## URe2 in Cmcm
PBE results
magnetic moment: 0.11 μB per atom

## MgCd2MnTe4 in Pnma
r2SCAN+rVV10 results
magnetic moment: 0.00 μB per atom

## FePbAs in P4/nmm
r2SCAN+rVV10 results
magnetic moment: 0.99 μB per atom

## CaCrSiO₄ in F222
r2SCAN+rVV10 results
magnetic moment: 0.00 μB per atom